We ran r2SCAN on N segregant at the O-terminated Rh(111)/SiO2(0001) coincidence interface (SiO2 as α-quartz) (solute on an Rh site, 1.8 Å from the interface, 0.81 nm²/solute, 13:4 matched surface cells, rotated 13.9°, SiO2 strained by -1.5%/-1.5%) (remark: not checked against measurements; an idealized interface, with no sites tried inside the SiO2; the solute relaxes over 1 Å off that site) and found that its segregation energy from an interstitial site in bulk Rh (negative if bound) is -0.38 eV.
We ran RPBE on O at the coincidence interface of Rh(111) with N-terminated TiN(111) (one solute atom per 1.00 nm², matched at 16:13 surface cells, rotated by 13.9°, TiN strained by -0.4% and -0.4%) (remark: not checked against measurements; an idealized interface, with no sites tried inside the TiN) and found that its segregation energy from an interstitial site in bulk Rh (negative if bound) (most stable site) is -1.31 eV.
We ran PBEsol on B at the coincidence interface of Rh(111) with bcc Ta(110) (one solute atom per 0.75 nm², matched at 6:5 surface cells, rotated by 19.5°, Ta strained by -0.4% and -2.4%) (remark: not checked against measurements; an idealized interface, with no sites tried inside the Ta) and found that its segregation energy from an interstitial site in bulk Rh (negative if bound) (most stable site) is -0.28 eV.
We ran RPBE+D4 on O at the CSL interface of Rh(111) with two graphene layers (interfacial area of 0.81 nm² per solute, 13:16 surface-cell matching, rotated 13.9°, strains of -1.6% and -1.6% applied to the graphene) (remark: not checked against measurements; an idealized interface, with no sites tried inside the graphene) and found that its segregation energy from an interstitial site in bulk Rh (negative if bound) (most stable site) is -3.36 eV.
When Rh (fcc) sigma-9 (221)[1-10] symmetric tilt boundary containing O (areal solute density 1/0.87 nm⁻²) is calculated with RPBE (remark: the same calculation in r2SCAN missed its lab check), the segregation energy from an interstitial site in bulk Rh (negative if bound) (most stable site) is -0.96 eV.
When O at the coincidence interface of Rh(111) with Ta-terminated WC-type TaN(0001) (one solute atom per 1.00 nm², matched at 16:13 surface cells, rotated by 13.9°, TaN strained by 1.5% and 1.5%) is calculated with PBEsol (remark: not checked against measurements; an idealized interface, with no sites tried inside the TaN), the segregation energy from an interstitial site in bulk Rh (negative if bound) (most stable site) is -3.65 eV.